Simulation summary

Q: What does hybrid DFT (HSE06) give for substitutional Nb on the W site (Nb(W)) in tetragonal HfW₄O₁₂ [I4/mmm] (1 out of 16)?
A: The DOS near E_F (about ±0.4 eV) is 0.223 states/eV per atom.

Q: What does DFT (PBEsol) give for the (100) surface of CoPdP [P4/nmm] (3.6 Å film) (remark: doubtful)?
A: The DOS near E_F (about ±0.2 eV) is 0.756 states/eV per atom.

Task: estimate the DFT (PBEsol) result for rhombohedral V₇Ni₆ [R3̄m].
Answer: DOS near E_F (about ±0.4 eV) 1.225 states/eV per atom

Q: What does DFT (r2SCAN) give for substitutional Rh on the Pb site (Rh(Pb)) in β-PbO₂ (1 out of 8)?
A: The lattice parameter a is 4.917 angstrom, the c is 3.382 angstrom, the average distance from the dopant site to its 6 nearest neighbors is 2.002 angstrom and the atomic volume change ΔΩ/Ω_0 is -3.379 %.

Task: estimate the DFT (PBEsol) result for monoclinic Mg₃ZnCd₂Se₃Te₃ [Cm].
Answer: volume per atom 29.2 Å^3/atom

Task: estimate the DFT (PBEsol) result for LaRhPF [P4/nmm].
Answer: incompressibility 136 GPa

Q: What does rVV10 give for substitutional Hg on the In site (Hg(In)) in β-InSe (1 out of 16) (remark: doubtful)?
A: The ΔE_sub is 1.12 eV.

Q: What does HSE03 give for a neutral N vacancy (V(N)) (site 1 of 3) in monoclinic Ta₆Nb₂CN₃ [P2/m] (simulation box of 24 atoms)?
A: The DOS near E_F (about ±0.4 eV) is 0.434 states/eV per atom.

Task: estimate the DFT (r2SCAN) result for SrCaRu4Ga10 [C2/m].
Answer: E_f -0.36 eV per atom

Task: estimate the DFT (r2SCAN) result for a sheet of NbSn₂S₆.
Answer: lattice parameter a 6.365 angstrom and distance between the outermost atomic planes 2.850 angstrom

Task: estimate the HISS result for the (010) surface of La2S3 [C2/m] (6.3 Å film).
Answer: ionization potential (IP) 5.74 eV

Q: What does HISS give for the (0 1 0) surface plane of lithium azide (LiN₃) (film thickness 8.2 Å)?
A: The calculated bandgap is 5.69 eV.

Q: What does rMS-RPBEl give for Si substituting for Sn in L12 Pt3Sn [Pm-3m] (25% Si)?
A: The DOS near E_F (about ±0.4 eV) is 0.305 states/eV per atom.

Q: What does DFT (PBEsol) give for the orthorhombic MgY₂(0 0 1) surface [Cmcm] (film thickness 13.5 Å)?
A: The workfunction is 3.47 eV.

Task: estimate the DFT (PBEsol) result for the trigonal Al₂C(112̄0) surface [P3̄m1] (film thickness 6.2 Å).
Answer: workfunction 4.49 eV

Task: estimate the MS0 result for Ti2Cr2AlC3 [P63/mmc] (remark: doubtful: it includes the strain energy of another functional's geometry).
Answer: E_f -0.45 eV per atom

Q: What does DFT (r2SCAN) give for a neutral P vacancy (next to 3 Al and 1 Ga) in GaAl2P3 [P63mc] (36-atom cell)?
A: The average outward relaxation of the first-neighbor shell around the defect is -0.161 angstrom and the greatest distance moved by any host atom is 0.193 angstrom.

Task: estimate the AM05 result for substitutional Ag on the Cd site (Ag(Cd)) (site 2 of 2) in monoclinic MgCd₂Te₃ [Cc] (1 out of 12) (remark: doubtful: it includes the strain energy of another functional's geometry).
Answer: ΔE_sub 1.50 eV

Task: estimate the optB88-vdW result for substitutional Bi on the Sn site (Bi(Sn)) (next to 3 S and 3 Se) in monoclinic Sn₃PtS₄Se₄ [Pm] (1 out of 6).
Answer: calculated electronic gap between occupied and empty levels 0.000 eV

Task: estimate the DFT (PBEsol) result for the monoclinic Rb₄Hg₂O(1 1 0) surface [C2/m] (film thickness 4.1 Å).
Answer: surface energy per unit area 0.21 J/m^2

Q: What does DFT (r2SCAN) give for a (100) film of ZrPd₂Zn₂ (around 11 Å in thickness, indices relative to the ordered structure's axes, outermost Pd exchanged for Ni)?
A: The workfunction is 4.45 eV.

Task: estimate the r2SCAN+D3(BJ) result for orthorhombic LuBiO₃ [Pnma].
Answer: volume per atom 14.3 Å^3/atom

Q: What does DFT (PBEsol) give for a (0001) film of NiSe (thickness ~8 Å, Te replacing the outermost Se atoms)?
A: The average nearest-neighbor distance is 2.341 angstrom, the distance between the outermost atomic planes is 6.255 angstrom and the substituent–host nearest-neighbor distance in the film is 2.413 angstrom.

Q: What does BEEF-vdW give for orthorhombic InTeS [Cmcm]?
A: The DOS near E_F (about ±0.4 eV) is 0.212 states/eV per atom.

Task: estimate the DFT (PBEsol) result for hexagonal VNiGa [P6̄m2] (remark: without LO-TO splitting).
Answer: highest optical phonon frequency at Γ 296 cm-1

Q: What does HSE12s give for the orthorhombic AuCu₂Zn(1 1 0) surface [Pmm2] (film thickness 8.7 Å)?
A: The calculated bandgap is 0.00 eV.

Q: What does DFT (LDA) give for the hexagonal MnIr₃(112̄0) surface [P6̄m2] (film thickness 6.7 Å) (remark: doubtful)?
A: The workfunction is 4.64 eV.

Q: What does DFT (PBEsol) give for the tetragonal GdScSi(1 0 0) surface [I4/mmm] (film thickness 4.2 Å)?
A: The average nearest-neighbor distance is 2.738 angstrom, the slab thickness between the outermost nuclei is 2.981 angstrom and the separation of the closest pair of atoms is 2.655 angstrom.

Task: estimate the GFN1-xTB (tight binding) result for monoclinic SnGe₁₃C₂ [Cm].
Answer: DOS near E_F (about ±0.4 eV) 0.129 states/eV per atom

Task: estimate the PET-MAD-S 1.6 (machine-learned potential) result for a neutral Zr vacancy (V(Zr)) (13-fold site) in tetragonal Zr₄PdAg [P4/mmm] (supercell size: 24 atoms, reference: pure elements).
Answer: energy of formation 2.76 eV

Task: estimate the MS-B86bl result for the orthorhombic Cd₅S₃Te₂(1 0 0) surface [Imm2] (film thickness 8.6 Å).
Answer: EA 3.77 eV

Task: estimate the hybrid DFT (HSE06) result for Cr4GeC2As [P-6m2].
Answer: DOS near E_F (about ±0.2 eV) 0.297 states/eV per atom, DOS spin polarization near E_F -30.94 % and maximum local spin moment 2.403 Bohr magnetons